First-principles data

compound; symmetry; system; method; remark; surface energy σ [J m⁻²]
Rh13Pt3; Amm2; (100) surface; r²SCAN; -; 2.46
LuBi3Cu4W8O32(100) surface; #2; -; r²SCAN; -; 0.53
orthorhombic BaNi2P4(112) surface; -; no spin; r²SCAN; -; 0.68
MgAu2Ga(20-21) surface; #194; -; r2SCAN+rVV10; -; 1.27
PrNiSn2(131) surface; #63; no spin; r²SCAN; -; 0.88
La2Rh3Cu(01-12) surface; #166; -; r²SCAN; perhaps lowered by a distortion; 1.28
carbon subsulfide(201) surface; #64; -; r2SCAN+rVV10; -; 0.11
DyBiSe3; Pnma; (100) surface; r2SCAN+rVV10; -; 0.39
Hf4Al3; P6/mmm; (21-30) surface; r²SCAN; -; 2.20
Cu2SnTe2Se(011) surface; #44; -; r2SCAN+rVV10; -; 0.50
ditantalum boride(103) surface; #140; -; r²SCAN; -; 3.30
La2(CN2)3(100) surface; #12; -; r²SCAN; -; 0.43
TlSb15Br48(13-1) surface; #8; -; r2SCAN+rVV10; -; 0.16
Mn4Pt10ZnGe(210) surface; #10; -; r²SCAN; -; 1.59
BaCaGe(201) surface; #62; -; r²SCAN; -; 0.64
palladium diphosphide(31-1) surface; #15; -; r²SCAN; -; 1.27